First-principles data

According to optPBE-vdW, AsS₂ (C2/m) has a direction-averaged hole mass m_h (harmonic mean) of 0.340 m0.